Simulation summary

compound  system  theory  remark  energy relative to H on the surface [eV]
subsurface interstitial H under the Pd(111) surface  the most weakly bound atom of an adsorbed layer of 10.1 H atoms/nm² (6 per cell), with the others left on the surface, most stable site up to 2.15 Å deep  rev-vdW-DF2  this method missed its lab check on pure metals  0.39